When the gas-phase ligand exchange AlH(CH3)2 + Si(CH3)3(N(CH3)2) → AlH(N(CH3)2)(CH3) + Si(CH3)4 is calculated with transition-state theory with Eckart tunneling on ωB97M-V//ωB97X-D3(BJ) (remark: not checked against measurements), the log10 of the high-pressure-limit rate constant (cm³ molecule⁻¹ s⁻¹) at 100 °C is -26.3, the log10 of the high-pressure-limit rate constant (cm³ molecule⁻¹ s⁻¹) at 200 °C is -24.4, the log10 of the high-pressure-limit rate constant (cm³ molecule⁻¹ s⁻¹) at 300 °C is -23.1 and the log10 of the high-pressure-limit rate constant (cm³ molecule⁻¹ s⁻¹) at 400 °C is -22.2.

When the gas-phase protolysis SiH3N(CH3)2 + (CH3)2NNH2 → SiH2(N(CH3)2)(NHN(CH3)2) + H2 is calculated with transition-state theory with Eckart tunneling on PBE0-D3(BJ)//ωB97X-D3(BJ) (remark: the same calculation in ωB97M-V missed its lab check on rates), the log10 of the high-pressure-limit rate constant (cm³ molecule⁻¹ s⁻¹) at 100 °C is -33.5, the log10 of the high-pressure-limit rate constant (cm³ molecule⁻¹ s⁻¹) at 200 °C is -30.0, the log10 of the high-pressure-limit rate constant (cm³ molecule⁻¹ s⁻¹) at 300 °C is -27.6 and the log10 of the high-pressure-limit rate constant (cm³ molecule⁻¹ s⁻¹) at 400 °C is -25.9.

When the homogeneous gas reaction in which RuCl4 oxidatively adds N2H4 to afford Ru(NH2)2Cl4 is calculated with transition-state theory with Eckart tunneling on CCSD(T)//ωB97X-D3(BJ) (remark: the same calculation in ωB97M-V missed its lab check on rates; a ground state's spin is unsure; spin-contaminated; needs a change of spin, so may be far slower; may be far slower at low pressure; the pair may be trapped as a complex; its basis overbinds saddles with such heavy atoms, so the barrier is probably too low), the decadic logarithm of the infinite-pressure rate coefficient in cm³ s⁻¹ molecule⁻¹ for the triplet route at 100 °C is -16.9, the decadic logarithm of the infinite-pressure rate coefficient in cm³ s⁻¹ molecule⁻¹ for the triplet route at 200 °C is -16.1, the decadic logarithm of the infinite-pressure rate coefficient in cm³ s⁻¹ molecule⁻¹ for the triplet route at 300 °C is -15.6 and the decadic logarithm of the infinite-pressure rate coefficient in cm³ s⁻¹ molecule⁻¹ for the triplet route at 400 °C is -15.1.

When the gas-phase abstraction Pt(MeCp)(CH3)3 + O → Pt(MeCp)(CH2)(CH3)2 + OH is calculated with transition-state theory with Eckart tunneling on r2SCAN-D4//ωB97X-D3(BJ) (remark: not checked against measurements), the log10 of the high-pressure-limit rate constant (cm³ molecule⁻¹ s⁻¹) at 100 °C is -9.2, the log10 of the high-pressure-limit rate constant (cm³ molecule⁻¹ s⁻¹) at 200 °C is -9.2, the log10 of the high-pressure-limit rate constant (cm³ molecule⁻¹ s⁻¹) at 300 °C is -9.2 and the log10 of the high-pressure-limit rate constant (cm³ molecule⁻¹ s⁻¹) at 400 °C is -9.3.

We ran transition-state theory with Eckart tunneling on PBE0-D3(BJ)//ωB97X-D3(BJ) on the reaction of AlH(CH3)2 with H2O2 to form AlH(CH3)(OOH) and CH4 in the gas phase (remark: the same calculation in ωB97M-V missed its lab check on rates; overstated, as the saddle lies below the reactants) and found that its log10 of the high-pressure-limit rate constant (cm³ molecule⁻¹ s⁻¹) at 100 °C is -12.8, its log10 of the high-pressure-limit rate constant (cm³ molecule⁻¹ s⁻¹) at 200 °C is -13.0, its log10 of the high-pressure-limit rate constant (cm³ molecule⁻¹ s⁻¹) at 300 °C is -13.2 and its log10 of the high-pressure-limit rate constant (cm³ molecule⁻¹ s⁻¹) at 400 °C is -13.2.

We ran transition-state theory with Eckart tunneling on PW6B95-D3(BJ)//ωB97X-D3(BJ) on the gas-phase protolysis Ti(N(CH3)2)2Cl2 + HI → Ti(N(CH3)2)Cl2I + HN(CH3)2 (remark: the same calculation in ωB97M-V missed its lab check on rates; overstated, as the saddle lies below the reactants) and found that its log10 of the high-pressure-limit rate constant (cm³ molecule⁻¹ s⁻¹) at 100 °C is -12.4, its log10 of the high-pressure-limit rate constant (cm³ molecule⁻¹ s⁻¹) at 200 °C is -12.6, its log10 of the high-pressure-limit rate constant (cm³ molecule⁻¹ s⁻¹) at 300 °C is -12.7 and its log10 of the high-pressure-limit rate constant (cm³ molecule⁻¹ s⁻¹) at 400 °C is -12.8.

We ran transition-state theory with Eckart tunneling on r2SCAN-D4//ωB97X-D3(BJ) on the gas-phase ligand exchange Ti(N(CH3)2)4 + SiH2I2 → Ti(N(CH3)2)3I + SiH2IN(CH3)2 (remark: not checked against measurements; part of the path wasn't followed, so the barrier may be higher; overstated, as the saddle lies below the reactants) and found that its log10 of the high-pressure-limit rate constant (cm³ molecule⁻¹ s⁻¹) at 100 °C is -17.4, its log10 of the high-pressure-limit rate constant (cm³ molecule⁻¹ s⁻¹) at 200 °C is -17.4, its log10 of the high-pressure-limit rate constant (cm³ molecule⁻¹ s⁻¹) at 300 °C is -17.3 and its log10 of the high-pressure-limit rate constant (cm³ molecule⁻¹ s⁻¹) at 400 °C is -17.2.

We ran transition-state theory with Eckart tunneling on PBE0-D3(BJ)//ωB97X-D3(BJ) on the gas-phase ligand exchange Ni(EtCp)2 + AlCl3 → Ni(EtCp)Cl + Al(EtCp)Cl2 (remark: not checked against measurements; overstated, as the saddle lies below the reactants) and found that its log10 of the high-pressure-limit rate constant (cm³ molecule⁻¹ s⁻¹) at 100 °C is -14.3, its log10 of the high-pressure-limit rate constant (cm³ molecule⁻¹ s⁻¹) at 200 °C is -13.0, its log10 of the high-pressure-limit rate constant (cm³ molecule⁻¹ s⁻¹) at 300 °C is -12.6 and its log10 of the high-pressure-limit rate constant (cm³ molecule⁻¹ s⁻¹) at 400 °C is -13.0.

We ran transition-state theory with Eckart tunneling on ωB97M-V//ωB97X-D3(BJ) on the gas-phase protolysis Al(C2H5)3 + PH3 → Al(C2H5)2(PH2) + C2H6 (remark: this method missed its lab check on rates) and found that its log10 of the high-pressure-limit rate constant (cm³ molecule⁻¹ s⁻¹) at 100 °C is -25.1, its log10 of the high-pressure-limit rate constant (cm³ molecule⁻¹ s⁻¹) at 200 °C is -22.7, its log10 of the high-pressure-limit rate constant (cm³ molecule⁻¹ s⁻¹) at 300 °C is -21.1 and its log10 of the high-pressure-limit rate constant (cm³ molecule⁻¹ s⁻¹) at 400 °C is -19.9.

When the reaction of Al(CH3)(NH2)2 with NH3 to form Al(NH2)3 and CH4 in the gas phase is calculated with transition-state theory with Eckart tunneling on r2SCAN-D4//ωB97X-D3(BJ) (remark: the same calculation in ωB97M-V missed its lab check on rates), the log10 of the high-pressure-limit rate constant (cm³ molecule⁻¹ s⁻¹) at 100 °C is -17.5, the log10 of the high-pressure-limit rate constant (cm³ molecule⁻¹ s⁻¹) at 200 °C is -16.7, the log10 of the high-pressure-limit rate constant (cm³ molecule⁻¹ s⁻¹) at 300 °C is -16.0 and the log10 of the high-pressure-limit rate constant (cm³ molecule⁻¹ s⁻¹) at 400 °C is -15.5.

When the gas-phase ligand exchange SiF4 + Si(CH3)3(N(CH3)2) → SiF3N(CH3)2 + SiF(CH3)3 is calculated with transition-state theory with Eckart tunneling on r2SCAN-D4//ωB97X-D3(BJ) (remark: not checked against measurements), the log10 of the high-pressure-limit rate constant (cm³ molecule⁻¹ s⁻¹) at 100 °C is -24.8, the log10 of the high-pressure-limit rate constant (cm³ molecule⁻¹ s⁻¹) at 200 °C is -23.0, the log10 of the high-pressure-limit rate constant (cm³ molecule⁻¹ s⁻¹) at 300 °C is -21.7 and the log10 of the high-pressure-limit rate constant (cm³ molecule⁻¹ s⁻¹) at 400 °C is -20.8.

When the gas-phase protolysis RuCp2 + PH3 → Ru(PH2)Cp + CpH is calculated with transition-state theory with Eckart tunneling on PW6B95-D3(BJ)//ωB97X-D3(BJ) (remark: the same calculation in ωB97M-V missed its lab check on rates; another path may be far faster), the log10 of the high-pressure-limit rate constant (cm³ molecule⁻¹ s⁻¹) at 100 °C is -41.7, the log10 of the high-pressure-limit rate constant (cm³ molecule⁻¹ s⁻¹) at 200 °C is -34.8, the log10 of the high-pressure-limit rate constant (cm³ molecule⁻¹ s⁻¹) at 300 °C is -30.8 and the log10 of the high-pressure-limit rate constant (cm³ molecule⁻¹ s⁻¹) at 400 °C is -28.0.

When the gas-phase protolysis Pt(CH3O)(CH3)2Cp + CH3OH → Pt(CH3O)2(CH3)Cp + CH4 is calculated with transition-state theory with Eckart tunneling on PBE0-D3(BJ)//ωB97X-D3(BJ) (remark: the same calculation in ωB97M-V missed its lab check on rates; part of the path wasn't followed, so the barrier may be higher), the log10 of the high-pressure-limit rate constant (cm³ molecule⁻¹ s⁻¹) at 100 °C is -35.3, the log10 of the high-pressure-limit rate constant (cm³ molecule⁻¹ s⁻¹) at 200 °C is -30.9, the log10 of the high-pressure-limit rate constant (cm³ molecule⁻¹ s⁻¹) at 300 °C is -28.1 and the log10 of the high-pressure-limit rate constant (cm³ molecule⁻¹ s⁻¹) at 400 °C is -26.0.

We ran transition-state theory with Eckart tunneling on r2SCAN-D4//ωB97X-D3(BJ) on the protolytic cleavage of a ligand from ReCl5 by (CH3)2NNH2 yielding Re(CH3N(CH3)NH)Cl4 and HCl in the gas phase (remark: the same calculation in ωB97M-V missed its lab check on rates; overstated, as the saddle lies below the reactants; strong spin-orbit coupling is left out) and found that its log10 of the high-pressure-limit rate constant (cm³ molecule⁻¹ s⁻¹) at 100 °C is -9.5, its log10 of the high-pressure-limit rate constant (cm³ molecule⁻¹ s⁻¹) at 200 °C is -9.5, its log10 of the high-pressure-limit rate constant (cm³ molecule⁻¹ s⁻¹) at 300 °C is -9.8 and its log10 of the high-pressure-limit rate constant (cm³ molecule⁻¹ s⁻¹) at 400 °C is -10.4.

When the gas-phase protolysis Ta(CH3)3Cl2 + CH3CH2OH → Ta(CH3CH2O)(CH3)3Cl + HCl is calculated with transition-state theory with Eckart tunneling on PW6B95-D3(BJ)//ωB97X-D3(BJ) (remark: the same calculation in ωB97M-V missed its lab check on rates), the log10 of the high-pressure-limit rate constant (cm³ molecule⁻¹ s⁻¹) at 100 °C is -18.0, the log10 of the high-pressure-limit rate constant (cm³ molecule⁻¹ s⁻¹) at 200 °C is -17.3, the log10 of the high-pressure-limit rate constant (cm³ molecule⁻¹ s⁻¹) at 300 °C is -16.9 and the log10 of the high-pressure-limit rate constant (cm³ molecule⁻¹ s⁻¹) at 400 °C is -16.5.

We ran transition-state theory with Eckart tunneling on ωB97M-V//ωB97X-D3(BJ) on the gas-phase reaction WO2Cl2 + CH3C(O)OH → WO2(CH3C(O)O)Cl + HCl (remark: this method missed its lab check on rates; a lower saddle may exist) and found that its log10 of the high-pressure-limit rate constant (cm³ molecule⁻¹ s⁻¹) at 100 °C is -18.3, its log10 of the high-pressure-limit rate constant (cm³ molecule⁻¹ s⁻¹) at 200 °C is -17.5, its log10 of the high-pressure-limit rate constant (cm³ molecule⁻¹ s⁻¹) at 300 °C is -17.0 and its log10 of the high-pressure-limit rate constant (cm³ molecule⁻¹ s⁻¹) at 400 °C is -16.7.